Computed values

According to DFT (r2SCAN), FeReO4 (space group Immm, orthorhombic) has a mass density of 7.95 g/cm^3, an energy relative to competing phases of 19 meV atom⁻¹, an energy of cohesion of 5.61 eV/atom and a D(EF) of 0.16 per eV per atom.

At the r2SCAN+rVV10 level, TlTmTe2 (space group R-3m, rhombohedral) shows a shear modulus μ of 23 GPa and a modulus of elasticity of 57 GPa.

According to DFT (r2SCAN), NiMnSbO6 (space group P42nm, tetragonal) has an energy of the lowest non-ferromagnetic order relative to the ferromagnetic state of 4 meV per magnetic atom.

At the DFT-PBE level, TaO (space group Pm-3m, cubic) shows a mass density of 12.93 g/cm^3, an energy of cohesion of 7.59 eV/atom and a D(EF) of 0.30 per eV per atom.

According to DFT-PBE, Cs3LiBS4 (space group C2/m, monoclinic) has a magnetization M of 0.00 μB per atom.

According to r2SCAN+rVV10, CoNiSn (space group P63/mmc) has a formation energy per atom of -0.01 eV/atom.

At the DFT (r2SCAN) level, TaReTe (space group F-43m, cubic) shows a bulk modulus of 190 GPa.

At the r2SCAN+rVV10 level, HgHfF6 (space group P-6, hexagonal) shows a magnetization M of 0.00 μB per atom.

At the DFT (r2SCAN) level, CoFe3O6 (space group Cm, monoclinic) shows a magnetization M of 0.10 μB per atom.

At the DD-r2SCANH level, gamma-NaAlO2 shows a lowest direct band-to-band transition energy minus band gap in DD-r2SCANH of 0.00 eV.

At the rev-vdW-DF2 level, LiBiO2 (space group Cc) shows a magnetization M of 0.00 μB per atom.

According to hybrid DFT (HSE06), Cs2ZrF6 (space group R-3m, rhombohedral) has a calculated electronic band gap of 9.23 eV.